- α-cristobalite SiO2(101) with 4.9 single silanols per nm², reaction O-MoOCl3* + NH3 → O-MoOCl2(NH2)* + HCl (co-reactant's ligand exchange; following O-H* + MoOCl4 → O-MoOCl3* + HCl; the grafted Mo is bonded to one O of the surface), 1.63 nm² cell: rev-vdW-DF2//r2SCAN+rVV10 (remark: r2SCAN+rVV10 missed its lab check on barriers; no saddle was found) energy barrier measured from the adsorbed state 1.65 eV
- clean Si(001)-(2×1) apart from the reaction site, reaction Cl* + H* → HCl(g) (recombinative desorption) at the two atoms of one dimer (Ge-Cl and Ge-H), A = 2.36 nm² per surface cell: HSE06-D3(BJ)//r2SCAN+rVV10 (remark: r2SCAN+rVV10 missed its lab check on barriers) energy barrier 1.66 eV, energy barrier of the reverse surface reaction, from adsorbed products 0.09 eV, overall energy barrier including desorption (largest rise from any state to a later one) 1.93 eV
- β-phase Si₃N₄(0001) with surface group densities of 6.0 nm⁻² (NH₂) and 6.0 nm⁻² (NH), reaction N-H* + RuCp2 → N-Ru(C5H5)* + CpH (first ligand exchange), A = 1.50 nm² per surface cell: rev-vdW-DF2//r2SCAN+rVV10 (remark: r2SCAN+rVV10 missed its lab check on barriers) energy barrier measured from the adsorbed state 2.55 eV, transition state energy with respect to the isolated reactants 2.05 eV, energy barrier of the reverse surface reaction, from adsorbed products 0.57 eV, overall energy barrier including desorption (largest rise from any state to a later one) 3.07 eV
- bare platinum(111), reaction Mo(PhEt)2 → Mo(PhEt)* + PhEt* (Mo(PhEt)2 = bis(ethylbenzene)molybdenum), A = 1.07 nm² per cell: optB88-vdW//r2SCAN+rVV10 (remark: r2SCAN+rVV10 missed its lab check on barriers; crowded by its periodic images; from a constrained structure, not a true saddle; its electronic state is in doubt; the adsorbed molecule has a nearly broken bond) reaction barrier from the adsorbed state 0.28 eV
- Cl/Ge(001)-(2×1), Cl-covered everywhere but the reaction site, reaction SiH3CH3(g) → SiH2CH3* + H* (dissociative adsorption) at the two atoms of one dimer (bare Ge and bare Ge), A = 2.56 nm² per surface cell: r2SCAN+rVV10 (remark: this method missed its lab check on barriers) energy barrier measured from the adsorbed state 0.77 eV, transition state energy with respect to the isolated reactants -0.18 eV, Ea,rev 1.67 eV
- Si(001)-(2×1)-H surface with the in-plane lattice strained +1.5% from its unstrained value, reaction Ge2H6(g) + H* → GeH3* + GeH4(g) (exchange with a surface group; the molecule's Ge atom gives one of its own H atoms to the leaving group, and takes the surface's) at a surface Si atom, A = 2.44 nm² per surface cell: ωB97M-V//r2SCAN+rVV10 (remark: not checked against measurements) energy barrier measured from the adsorbed state 1.84 eV, transition state energy with respect to the isolated reactants 1.32 eV, energy barrier of the reverse surface reaction, from adsorbed products 1.78 eV, overall energy barrier including desorption (largest rise from any state to a later one) 1.84 eV
- clean AlN(000-1)-2×2 with Al adatoms, reaction Ga(C2H5)3(g) → Ga(C2H5)2* + C2H5* (dissociative adsorption; Ga(C2H5)2 goes to the N rest atom and C2H5 to the Al adatom) at an adatom and the nearest rest atom (bare Al and bare N), 1.00 nm² cell: rev-vdW-DF2//r2SCAN+rVV10 (remark: r2SCAN+rVV10 missed its lab check on barriers) energy barrier measured from the adsorbed state 0.06 eV, transition state energy with respect to the isolated reactants -2.47 eV, Ea,rev 1.03 eV
- amorphous HfO2 with 6.7 OH per nm², reaction C3H7O* → C3H6 + O* + H* at a full inhibitor layer of isopropanol (bound by iPrOH + OH* → C3H7O* + H2O; 5.0 per nm²), 1.19 nm² cell: HSE06-D3(BJ)//r2SCAN+rVV10 (remark: r2SCAN+rVV10 missed its lab check on layers' densities and losses; a lower path may exist; one patch of a glass that a learned potential made) energy barrier 2.12 eV
- bare W(110), reaction FC6H4NH2 → C6H5FN* + H* (by C-H scission), 1.13 nm² cell: RPBE//r2SCAN+rVV10 (remark: r2SCAN+rVV10 missed its lab check on barriers) reaction barrier from the adsorbed state 0.92 eV, TS energy relative to separated reactants -0.25 eV
- a-InGaZnO₄ with 6.9 OH/nm², reaction O-In(acac)2* + H2O → O-In(OH)(acac)* + Hacac (co-reactant's ligand exchange; following O-H* + In(acac)3 → O-In(acac)2* + Hacac; the grafted In is bonded to two O of the surface), A = 1.16 nm² per surface cell: r2SCAN+rVV10 (remark: this method missed its lab check on barriers; a higher saddle may lie on the way; one patch of a glass that a learned potential made) energy barrier measured from the adsorbed state 1.05 eV, transition state energy with respect to the isolated reactants 0.10 eV, reverse reaction barrier measured from an intermediate 0.10 eV, overall energy barrier including desorption (largest rise from any state to a later one) 2.25 eV
- a-Al₂O₃ (7.2 OH/nm²), reaction O-H* + Mo(NtBu)2(NMe2)2 → O-Mo(NtBu)2(NMe2)* + HNMe2 (Mo(NtBu)2(NMe2)2 = bis(tert-butylimido)bis(dimethylamido)molybdenum) at a full inhibitor layer of aniline (bound by aniline + OH* → C6H6N* + H2O; 4.5 per nm²), A = 1.11 nm² per cell: rev-vdW-DF2//r2SCAN+rVV10 (remark: not checked against measurements; a surface atom is drawn up, over an unknown barrier; crowded by its periodic images; from a constrained structure, not a true saddle; one patch of a glass that a learned potential made; the slab has a lower form) reaction barrier from the adsorbed state 10.88 eV
- hydroxylated ZrO₂(-111) in the monoclinic phase, with 4.5 bridging OH/nm², reaction HfCpCl3 → Hf(C5H5)Cl2* + Cl* (HfCpCl3 = trichloro(cyclopentadienyl)hafnium), A = 1.33 nm² per cell: ωB97M-V//r2SCAN+rVV10 (remark: r2SCAN+rVV10 missed its lab check on barriers; includes a rearrangement of the surface) reaction barrier from the adsorbed state 0.81 eV